DFT results

Crystal; Case; Functional; Remark; ¹¹⁵In NQCC (C_Q) [MHz]
amorphous InGaZnO4 quenched at 270 K/ps; In atom (bonded to 6 O at 2.12 to 2.32 Å), defect-free, melt-quenched sample 7; r²SCAN with semicore states; "such values missed their lab check, which had only other elements; a learned potential made the glass"; 227